Calculated properties

## WMg3N4 (C2/m)
MACE-MPA-0 (machine-learned potential) results
volume: 12.8 Å³ per atom